Calculated properties

| Crystal | Case | Theory | Remark | Result |
|---|---|---|---|---|
| amorphous indium-zinc oxide (1:2 In:Zn) | In atom (bonded to 6 O; 3.80 Å from the defect) at interstitial H (charge -1; as H on metal; nearest metals Zn at 1.6 Å, In at 1.9 Å, Zn at 2.1 Å, Zn at 2.6 Å and Zn at 3.2 Å) | DFT-r2SCAN | not checked against measurements; a learned potential made the glass; usually not the lowest form at this charge; without the cell's charged background, about 0.2 eV higher per unit of positive charge; with the core hole its sign may differ | initial-state contribution to the In 1s binding energy shift from the average over In atoms in the defect-free film -0.41 eV; initial-state chemical shift of the In 1s XPS binding energy from the same atom's defect-free value -0.11 eV |
| amorphous In2O3 | In atom (bonded to 6 O; to 5 O without the defect; 3.65 Å from the defect) at an O vacancy with one H 3.8 Å away (charge -1; as H on metal; the missing O was bonded to 3 In; the metals nearest to the vacant site are In at 1.8 Å, In at 1.9 Å, In at 2.2 Å, In at 3.5 Å and In at 3.5 Å) | DFT-r2SCAN | not checked against measurements; a learned potential made the glass; it may ionize in a larger cell; metals trap two of the electrons, and in HSE06 such forms are almost never as stable as charge +1; without the cell's charged background, about 0.2 eV higher per unit of positive charge; with the core hole its sign may differ | initial-state contribution to the In 1s binding energy shift from the average over In atoms in the defect-free film -0.01 eV; initial-state chemical shift of the In 1s XPS binding energy from the same atom's defect-free value -0.04 eV |
| amorphous In-Ga-Zn oxide (In:Ga:Zn = 5:1:3) | In atom (bonded to 5 O and 1 H; to 6 O without the defect; 2.11 Å from the defect) at an O vacancy holding one H (charge -1; as H on metal; the missing O was bonded to 2 In, 1 Ga and 1 Zn; nearest metals Ga at 1.8 Å, In at 2.1 Å, In at 2.2 Å, Zn at 2.2 Å and In at 3.5 Å) | DFT-r2SCAN | not checked against measurements; a learned potential made the glass; it may ionize in a larger cell; metals trap two of the electrons, and in HSE06 such forms are almost never as stable as charge +1; without the cell's charged background, about 0.2 eV higher per unit of positive charge; with the core hole its sign may differ | initial-state contribution to the In 1s binding energy shift from the average over In atoms in the defect-free film 0.30 eV; initial-state chemical shift of the In 1s XPS binding energy from the same atom's defect-free value 0.39 eV |
| amorphous In-Ga-Zn oxide (In:Ga:Zn = 3:2:1) | In atom (neighbours O at 2.10, 2.11, 2.22, 2.35, 2.40, 2.45 and 2.62 Å; nearest metal Ga at 3.13 Å), defect-free, quenched sample 4 | DFT-r2SCAN | not checked against measurements; a learned potential made the glass | initial-state contribution to the In 1s binding energy shift from the average over In atoms in the defect-free film 0.26 eV |